{"compound": "the gas-phase dissociative electron attachment e⁻ + GeH3(NCO) → GeH3⁻ + NCO", "method": "PBE0-D3(BJ)//ωB97X-D3(BJ)", "remark": "not checked against measurements", "Eth (thermochemical, 0 K) [eV]": 2.54}
{"compound": "the aqueous cleavage of the Sn-O bond of Sn(CH3)(OH)2-OSn(OH)2CH3 (a cluster model of a tin-oxo resist) by oxalic acid", "system": "3 further explicit waters, etchant at 1 mol/L, a path on which the metal first binds the new group", "method": "ωB97M-V/SMD//B3LYP-D4", "remark": "this method missed its lab check; includes the metal's uptake of water; the metal may hold too few waters; forms with a further bridge, which can be much lower, were left out", "electronic energy ΔE of transition state 4 (Sn–O bond rupture) referenced to the free reactants [kJ/mol]": -117.6, "ΔE_elec of the product complex vs. separated reactants [kJ/mol]": -127.6}